Simulation summary

ωB97X-D3(BJ) run on gaseous BeF2, name: beryllium difluoride finished: distance from central Be to ligand F = 1.386 angstrom, ∠F–Be–F = 180 degrees